compound  space group  system  theory  result
Mg4Se3S  Pmn21  (100) surface, terminated by Mg2Se2 over Mg2SeS, from the bulk band edges  r2SCAN+rVV10  CBM depth below vacuum 3.19 eV
Cs3CoBr5  I4/mcm  (101) surface, terminated by a half-occupied layer of Br over Br and Cs  r2SCAN+U+rVV10  surface energy per unit area 0.24 J/m²
Ba2RuH6  Fm-3m  (111) surface, terminated by Ba over 3 H, from the bulk band edges  DFT-r2SCAN  VBM depth below vacuum 2.90 eV
MgCd2Se2S  Cmc21  neutral Cd vacancy, Cd-rich  r2SCAN+rVV10  change in net magnetic moment 0.0 μ_B